1. InHBr [No. 71]: LDA volume per atom 22.8 Å³ per atom
2. GaAlO3 [No. 161]: PBEsol softest optical mode frequency at q = 0 (negative if unstable) 189.1 cm⁻¹, lattice thermal conductivity (κ_xx + κ_yy + κ_zz)/3 at room temperature 16.44 W/(m·K), phonon thermal conductivity perpendicular to the c-axis at room temperature 15.48 W/(m·K), c-axis κ_lat at room temperature 18.37 W/(m·K), orientation-averaged phonon thermal conductivity at room temperature for isotopically pure material 16.57 W/(m·K)
3. CaPtCu2 [No. 160]: HISS volume per atom 19.4 Å³ per atom
4. Zn6S3Se2Te [No. 115]: PBEsol (remark: doubtful) hole effective mass (harmonic mean over directions) 0.464 m_e
5. SnSi3 [Cmcm], -3% biaxial strain in the (001) plane: SG4 electronic density of states near the Fermi level (within about 0.2 eV) 0.171 states/eV per atom, strain energy per atom 18.55 meV per atom, mean in-plane stress (negative in compression) -3.924 GPa
6. Cs2Cd2SSe2 [No. 12]: mBEEF effective mass of electrons 0.30 m_e
7. Na2LiTlCl6 [No. 225]: r2SCAN softest optical mode frequency at q = 0 (negative if unstable) -90.20 cm⁻¹, mean electronic dielectric constant ε_∞ 2.971, mean long-wavelength refractive index 1.724, n_e − n_o 0.000
8. calcium indate [No. 63], +1% biaxial strain in the (100) plane: BLYP strain energy per atom 2.297 meV per atom, mean in-plane stress (negative in compression) 2.638 GPa
9. SnPtS4 [No. 164]: SevenNet-0+D3(BJ) (machine-learned potential) single-crystal elastic constant C44 13.20 GPa, VRH Poisson's ratio 0.319
10. Sc3Pt2 [No. 164]: PBEsol K_0 118 GPa
11. Au3Al2RhS6 [C2/m]: evGW@r2SCAN calculated bandgap energy 2.72 eV
12. ordered Al0.75Ga0.25Se2 [No. 1]: HSE06+D3(BJ) K_0 26 GPa